At the r²SCAN level, vanadium (V, which isn't a vacancy) on Li's site in ferroelectric LiNbO3 (space group R3c) (remark: this charge state isn't settled) shows a Bader charge on V for defect charge state q = +4 of 2.37 e, a Bader charge on V for defect charge state q = +3 of 2.21 e, a Bader charge on V for defect charge state q = +2 of 1.96 e, a Bader charge on V for defect charge state q = +1 of 1.72 e and a Bader charge on V for defect charge state q = -2 of 1.56 e.